DFT results

## Ba$_{3}$B$_{2}$N$_{4}$ (barium nitridoborate) (P2$_{1}$2$_{1}$2$_{1}$), (102) surface plane, a half layer of N termination above a half layer of Ba, a half layer of N and N, from the bulk band edges
HSE06 results
EA: 0.4 eV

## Sr5CaO6 (C2/m), (10-1) surface, ending in Sr5CaO6 over Sr5CaO6, from the bulk band edges
r²SCAN results
EA: 0.2 eV